Calculated properties

the surface reaction CH3CNC_ads → CH2CNC_ads + H_ads on single-crystal Ru(0001) was studied in RPBE//rev-vdW-DF2, where its activation barrier from the adsorbed reactant equals 0.47 eV. Within optB88-vdW//rev-vdW-DF2, the reaction MoCpN(CO)* → MoCp(CO)* + N* on Mo(110) (remark: the same calculation in rev-vdW-DF2 missed its lab check) is found to have an activation barrier from the adsorbed reactant of 0.82 eV.